Calculated properties

With r2SCAN, we obtain for WCr3Mn2B8 (space group #5) a density of states within about 0.4 eV of the Fermi energy of 0.472 states/eV per atom, a spin polarisation near the Fermi level of 18.17 % and a largest atomic spin magnetic moment of 2.485 μ_B.
With HSE06, we obtain for AlAgMg6 (space group #139) a density of states within about 0.2 eV of the Fermi energy of 0.310 states/eV per atom.
With MS-B86bl, we obtain for the neutral V(Au) defect (site 2 of 3) in InAu3Zr4 (space group #123) (cell size N_atoms = 32) a density of states within about 0.4 eV of the Fermi energy of 0.968 states/eV per atom.
With PBEsol, we obtain for a vanadium atom occupying a Ta lattice site (site 4 of 5) in MoTa7 (space group #47) (substitution level 1/28) a substitution energy of 0.27 eV.
With LDA, we obtain for Ni substituting for Ge in hexagonal Mn3Ge (space group P63/mmc) (1 in 6) a density of states within about 0.4 eV of the Fermi energy of 1.151 states/eV per atom, a spin polarisation near the Fermi level of -12.46 %, a total spin magnetic moment of the cell of 54.76 μ_B and a largest atomic spin magnetic moment of 3.297 μ_B.
Calculations on the (11-20) facet of BiSnNi (space group #166) (film thickness 8.5 Å) with LDA yield a vacuum work function of 4.40 eV.
With rVV10, we obtain for the neutral v(V) defect (next to 6 S) in V2W2S5Se3 (space group #156) (cell size N_atoms = 36) (remark: doubtful) a spin polarisation near the Fermi level of -15.02 % and a total spin magnetic moment of the cell of 2.682 μ_B.
Calculations on the Zr(Sc) defect in ScSi2TaO8 (space group #82) (substitution level 1/4) with r2SCAN yield a total spin magnetic moment of the cell of 1 μ_B and a largest atomic spin magnetic moment of 0.138 μ_B.
With HSE06, we obtain for the (110) surface of PtGe2 (space group Fm-3m) (10.6 Å film) a vacuum work function of 4.76 eV.
Calculations on ScPt2Zn (space group P63/mmc) with MS-B86bl yield a density of states within about 0.2 eV of the Fermi energy of 0.393 states/eV per atom.
Calculations on As substituting for Se (next to 3 Cr and 1 Mn) in Mn2Cr3AlSe8 (space group R-3m) (1 in 16) with PBEsol yield a total spin magnetic moment of the cell of 36.99 μ_B and a largest atomic spin magnetic moment of 4.063 μ_B.
Calculations on Sc4SiSe3 (space group I4/mmm) with BEEF-vdW (remark: doubtful: it includes the strain energy of another functional's geometry) yield an enthalpy of formation of -1.40 eV per atom.
With PBEsol, we obtain for InNi2La (space group #194) a density of states within about 0.4 eV of the Fermi energy of 0.700 states/eV per atom.
With r2SCAN, we obtain for the (11-20) surface of Sc2ZrN2 (space group R-3m) (11.2 Å film) a mean nearest-neighbour distance of 2.156 Å, a z_max − z_min of the slab's atomic positions of 9.758 Å and a minimum interatomic distance of 2.020 Å.
Calculations on Ga2Zn2CaBa (space group #164) with vdW-DF-cx yield a density of states within about 0.4 eV of the Fermi energy of 0.530 states/eV per atom.
With HSE06, we obtain for a thin (110)-oriented layer of SnCa3Se4 (approximately 12 Å thick, {100} in cubic notation, with magnesium replacing the outermost calcium) a calculated minimum direct band gap of 1.853 eV.
Calculations on the (11-20) surface of Sc4IrCoNi2 (space group R-3m) (6.6 Å film) with PBEsol yield a vacuum work function of 3.87 eV.
With TASK, we obtain for Pb substituting for Bi in LaBiAl2O6 (space group R3) (1 in 4) a total spin magnetic moment of the cell of 0.999 μ_B and a largest atomic spin magnetic moment of 0.222 μ_B.
With r2SCAN, we obtain for CdTlNaTe2 (space group #12) a calculated largest eigenvalue gap in the neighborhood of the Fermi level of 1.394 eV and a calculated HOMO-LUMO gap of 1.394 eV.
Calculations on the (101) surface of Lu2MoO6 (space group I-42m) (7.7 Å film) with r2SCAN yield an ionization energy of 6.71 eV.
Calculations on As substituting for P in MgZnSi2P4 (space group I-4) (1 in 16) with LDA (remark: doubtful: it includes the strain energy of another functional's geometry) yield a substitution energy of 0.32 eV.
With r2SCAN, we obtain for the (100) facet of ZnNi2Co (space group #139) (film thickness 3.5 Å) a calculated band-gap energy of 0.00 eV.
Calculations on the neutral V(In) defect (next to 12 Cu, 3 In and 1 Mg) in In3Cu8Mg (space group #156) (cell size N_atoms = 36) with vdW-DF-cx yield a density of states within about 0.4 eV of the Fermi energy of 0.328 states/eV per atom.
With r2SCAN+rVV10, we obtain for the Cd(Al) defect (next to 6 Al, 4 Ni and 4 Ru) in Al3NiRhRu (space group #99) (substitution level 1/12) a density of states within about 0.4 eV of the Fermi energy of 0.332 states/eV per atom.